DFT results

La2S2Te (P-3m1, No. 164)
functional: DFT-r2SCAN
V/N: 30.5 Å^3/atom

Ga5N3As2 (R3m, No. 160)
functional: DFT-PBEsol
V/N: 15.4 Å^3/atom

MgPb5Se6 (R32, No. 155)
functional: DFT-r2SCAN
formation enthalpy: -0.67 eV atom⁻¹

Pb3Cd2S5 (I4/mmm, No. 139), +0.75% biaxial strain in the (100) plane
functional: HISS+SOC
electron effective mass m*: 0.22 m_0

zirconium monoboride (ZrB) (Pnma, No. 62)
functional: r²SCAN+SOC
DOS within ~0.2 eV of EF: 0.577 states/eV per atom

ZnGeO3 (P21/m)
functional: HSE06+D3
volumetric mass density: 5.032 g cm⁻³
average nearest-neighbor distance: 1.790 Å
a-axis lattice constant: 5.539 Å
unit-cell edge length b: 2.993 Å
lattice constant c: 7.485 Å
conventional-cell β: 98.36 deg

Ba2Al2O5 (P4/mmm, No. 123), at 20 GPa
functional: WC
hole eff. mass (directional harmonic avg.): 0.902 m_0

PdInSn (R3m, No. 160)
functional: DFT-r2SCAN
formation enthalpy: -0.19 eV atom⁻¹

RuTi2O6 (P312, No. 149), +0.75% biaxial strain in the (0001) plane
functional: PBEsol+DMFT
largest lasting magnetic moment of any d shell in the paramagnetic regime: 1.600 μ_B
largest instantaneous d-shell magnetic moment: 2.022 μ_B

Ni3Sb2 (Ibam, No. 72), -1% biaxial strain in the (001) plane
functional: DFT-r2SCAN
a-axis lattice constant: 6.065 Å
unit-cell edge length b: 10.29 Å
lattice constant c: 4.977 Å
volumetric mass density: 8.968 g cm⁻³
average nearest-neighbor distance: 2.496 Å
minimum first-shell coordination distance d_min of Ni: 2.489 Å

ordered CuSn0.5Si0.5H6 (P-1, No. 2)
functional: DFT-r2SCAN
volumetric mass density: 3.164 g cm⁻³
average nearest-neighbor distance: 1.623 Å
a-axis lattice constant: 4.688 Å
unit-cell edge length b: 4.727 Å
lattice constant c: 6.775 Å
avg. 1NN shell distance (H site): 1.691 Å

Ba2LaTaO6 (R-3), -1% biaxial strain in the (11-20) plane
functional: mBJ
remark: doubtful: the cells may differ in a second way, such as a distortion that only some of them made, so their differences needn't come from the stated change
computed lowest direct bandgap: 5.033 eV

MgScAlTe4 (I-4, No. 82), +1% uniaxial strain along [110]
functional: DFT-PBEsol
V/N: 33.4 Å^3/atom

Cs4PtO4 (C2/m, No. 12), -3% biaxial strain in the (001) plane
functional: DFT-r2SCAN
a-axis lattice constant: 9.980 Å
unit-cell edge length b: 6.512 Å
lattice constant c: 6.763 Å
volumetric mass density: 6.225 g cm⁻³
average nearest-neighbor distance: 2.373 Å
minimum first-shell coordination distance d_min of O: 1.943 Å

ordered LiCNSe0.5S0.5 (P1, No. 1), P1 order with 56% unlike pairs
functional: r²SCANh
remark: doubtful: it includes the strain energy of another functional's geometry
total-energy difference E − E(ordered Pm): -0.293 meV atom⁻¹

CaCrIrGe2 (I-4m2, No. 119)
functional: DFT (LDA)
formation enthalpy: -0.46 eV atom⁻¹

ordered Mg0.5Hg0.5SnAs2 (I-4, No. 82)
functional: DFT-HSE06
formation enthalpy: -0.24 eV atom⁻¹

Cs3AuGe4 (Pmmn)
functional: HSE06@PBE
computed E_gap: 1.31 eV

CeCuHf2N4 (Cmcm, No. 63), +0.8% biaxial strain in the (001) plane
functional: DFT-HSE06
DOS within ~0.4 eV of EF: 0.102 states/eV per atom
spin polarization ratio near the Fermi energy: 52.61 %
highest spin magnetic moment among all atomic sites: 0.778 μ_B

AgInSn (F-43m, No. 216)
functional: DFT-PBEsol
DOS within ~0.2 eV of EF: 0.392 states/eV per atom
average Fermi velocity: 11.72 10⁵ m/s
arithmetic mean of the Voigt and Reuss shear moduli: 13.83 GPa
isotropic Young's modulus in the Voigt–Reuss–Hill (VRH) scheme: 38.73 GPa
second-order elastic constant C11: 81.47 GPa
second-order elastic constant C12: 56.01 GPa

BeZn3SSe3 (Cm, No. 8)
functional: TASK
computed E_gap: 3.43 eV

Nb2RuMo (P4/mmm, No. 123)
functional: DFT-HSE06
computed E_gap: 0.00 eV

Ba2ZnAl (Imm2, No. 44)
functional: DFT-PBEsol
computed E_gap: 0.00 eV

TiSn3SSe7 (Pm, No. 6), -1.6% biaxial strain in the (001) plane
functional: MGGAC
remark: doubtful: so small a gap may close between the k-points
strong-absorption onset (α = 10 μm⁻¹): 1.313 eV
reflectance R at λ = 589 nm: 28.19 %
refractive index n (λ = 589 nm): 3.081
optical constant k at λ = 589 nm: 0.712
refractive index n (λ = 193 nm): 2.319
optical constant k at λ = 193 nm: 2.205